Simulation summary

Formula & Symmetry & Case & Theory & Result \\
\hline
InAlPAs & R3m & - & DFT-PBE & a-axis length 4.116 Å; unit-cell edge length c 20.32 Å; density 4.139 g/cc; ⟨d_NN⟩ 2.497 Å; shortest P nearest-neighbour distance 2.474 Å; distance from phosphorus to the furthest atom in its first coordination sphere 2.579 Å \\
lithium chromium silver oxide (Li2Cr6AgO12) & P-3 & - & PBE+U & a-axis length 9.081 Å; unit-cell edge length c 2.963 Å \\
indium aluminum phosphide (In5AlP6) & Pm & - & DFT-PBE & a-axis length 7.202 Å; length of lattice vector b 4.157 Å; unit-cell edge length c 10.19 Å; density 4.286 g/cc; ⟨d_NN⟩ 2.509 Å; lattice parameter β (conventional cell) 90.03 deg \\
lead hafnium titanium oxide (Pb2HfTiO6) & I4mm & - & DFT-r2SCAN & a-axis length 5.672 Å; unit-cell edge length c 8.317 Å; density 9.145 g/cc; ⟨d_NN⟩ 2.051 Å; shortest O nearest-neighbour distance 1.821 Å; distance from oxygen to the furthest atom in its first coordination sphere 2.207 Å \\
MgCd7Se3Te5 & Cm & uniaxial strain ∥ [010]: +1% & DFT-PBE & a-axis length 14.87 Å; length of lattice vector b 9.196 Å; unit-cell edge length c 7.858 Å; density 5.212 g/cc; ⟨d_NN⟩ 2.750 Å; shortest Mg nearest-neighbour distance 2.666 Å \\
indium gallium nitride (In2GaN3) & Cmc21 & - & DFT-PBE & a-axis length 10.39 Å; length of lattice vector b 5.994 Å; unit-cell edge length c 5.581 Å; density 6.523 g/cc; ⟨d_NN⟩ 2.043 Å \\
scandium indium oxide (ScInO3) & R3c & - & DFT-PBEsol & a-axis length 5.410 Å; unit-cell edge length c 14.44 Å; density 5.657 g/cc; ⟨d_NN⟩ 2.074 Å; shortest Sc nearest-neighbour distance 2.061 Å; distance from scandium to the furthest atom in its first coordination sphere 2.194 Å \\
TiTaWVC2 & Pm & uniaxial strain ∥ [100]: +1.5% & DFT-r2SCAN & a-axis length 5.285 Å; length of lattice vector b 3.016 Å; unit-cell edge length c 9.481 Å; density 10.72 g/cc; ⟨d_NN⟩ 2.105 Å; shortest V nearest-neighbour distance 2.066 Å \\